Task: estimate the r2SCAN shifted to the HSE06 gap result for Ra2ZnIrO6 [Fm-3m].
Answer: static refractive index n(0) 2.55, high-frequency dielectric constant 6.52, 589 nm refractive index 3.34, direct absorption edge (α = 1 μm⁻¹) 2.00 eV, calculated onset energy in excess of the band gap Eg 0.16 eV and direct absorption edge (α = 10 μm⁻¹) 2.24 eV

Q: What does r2SCAN+rVV10 shifted to the HSE06 gap give for Cs₄B₂S₅ [Cm, No. 8]?
A: The static refractive index n(0) is 1.86, the high-frequency dielectric constant is 3.46, the 589 nm refractive index is 1.92, the zero-frequency electronic birefringence Δn(0) is 0.161, the refractive-index anisotropy at 589 nm is 0.200 and the Abbe's number is 19.